HSE run on interstitial O near the interface of SiO2 on the polar faces of 4H-SiC, 2.0 Å into the amorphous SiO2 from interface 2, the C face, (000-1), of 4H-SiC against SiO2, bonded to 1 O + 1 Si at charge 0, bonded to 2 Si at charge -2 (remark: one site in one model; its rebonding leaves an atom further out short of a bond; not converged with the cell's size; its depth differs with its charge; this method missed its lab check) finished: effective electron correlation energy, U_eff, of the defect in charge state -1 = 1.02 eV